Crystal & Space group & Functional & Magnetic moment per atom [μB per atom] \\
\hline
Al2PtOs3ZrHfBa & Pmmn & PBEsol & 0.00 \\